Computed values

r²SCAN predicts that monoclinic Au2Ga5Ti4 in P2/m has an average Bader volume of Ti of 11.5 Å3, an average Bader volume of Au of 21.0 Å3 and an average Bader volume of Ga of 18.1 Å3.